Computed values

ωB97M-V//ωB97X-D3(BJ) gives gaseous RuCl3Br (name: bromotrichlororuthenium) (remark: a ground state's spin is unsure) a singlet-to-triplet electronic energy change of 0.30 eV and a singlet–quintet electronic energy gap (E_quintet − E_singlet) of 0.32 eV.
ωB97M-V//ωB97X-D3(BJ) gives gaseous WO2I⁻ (singlet, anion of: iododioxotungsten) (remark: spin-contaminated) a singlet-to-triplet electronic energy change of 0.20 eV.
PBE0-D3(BJ)//ωB97X-D3(BJ) gives gaseous Nb(NMe2)4⁻ (singlet, anion of: tetrakis(dimethylamido)niobium) (remark: a ground state's spin is unsure; the ion is at best metastable) a singlet-to-triplet electronic energy change of 0.05 eV.
ωB97M-V//ωB97X-D3(BJ) gives gaseous Ir(OAc)2⁻ (singlet, anion of: bis(acetato)iridium) a singlet-to-triplet electronic energy change of 0.23 eV.
B2GP-PLYP-D3(BJ)//ωB97X-D3(BJ) gives gaseous IrH2F (name: fluorodihydridoiridium) a singlet-to-triplet electronic energy change of 0.34 eV.
PBE0-D3(BJ)//ωB97X-D3(BJ) gives gaseous Zr(NH2)3⁻ (singlet, anion of: triamidozirconium) a singlet-to-triplet electronic energy change of 0.43 eV.
ωB97M-V//ωB97X-D3(BJ) gives gaseous Ta(NtBu)Cl (name: (tert-butylimido)chlorotantalum) (remark: spin-contaminated) a singlet-to-triplet electronic energy change of 0.18 eV.
ωB97M-V//ωB97X-D3(BJ) predicts that gaseous IrH2⁻ (singlet, anion of: iridium dihydride) (remark: a ground state's spin is unsure) has a singlet-to-triplet electronic energy change of -0.03 eV.
PBE0-D3(BJ)//ωB97X-D3(BJ) predicts that gaseous Rh(iPr-amd) (name: (N,N'-diisopropylacetamidinato)rhodium) (remark: a ground state's spin is unsure) has a singlet-to-triplet electronic energy change of 0.03 eV.
PBE0-D3(BJ)//ωB97X-D3(BJ) predicts that gaseous MoO2(NEtMe)⁻ (singlet, anion of: (ethylmethylamido)dioxomolybdenum) has a singlet-to-triplet electronic energy change of 0.21 eV.
r²SCAN-D4//ωB97X-D3(BJ) gives gaseous AsO2⁺ (singlet, cation of: arsenic dioxide) a singlet-to-triplet electronic energy change of 0.29 eV.
ωB97M-V//ωB97X-D3(BJ) gives gaseous MoClBr4⁺ (singlet, cation of: tetrabromochloromolybdenum) (remark: a ground state's spin is unsure) a singlet-to-triplet electronic energy change of 0.08 eV.
ωB97M-V//ωB97X-D3(BJ) gives gaseous Rh(MeCp)(CO) (name: carbonyl(methylcyclopentadienyl)rhodium) (remark: a ground state's spin is unsure) a singlet-to-triplet electronic energy change of 0.13 eV.
ωB97M-V//ωB97X-D3(BJ) predicts that gaseous CHF=CF⁺ (singlet, cation of: 1,2-difluorovinyl radical) (remark: a ground state's spin is unsure) has a singlet-to-triplet electronic energy change of 0.33 eV.
PBE0-D3(BJ)//ωB97X-D3(BJ) predicts that gaseous PtF3⁻ (singlet, anion of: platinum trifluoride) has a singlet-to-triplet electronic energy change of 0.33 eV.
r²SCAN-D4//ωB97X-D3(BJ) predicts that gaseous Os(OH)3⁻ (singlet, anion of: trihydroxoosmium) (remark: a ground state's spin is unsure) has a singlet-to-triplet electronic energy change of 0.10 eV and a singlet–quintet electronic energy gap (E_quintet − E_singlet) of 0.30 eV.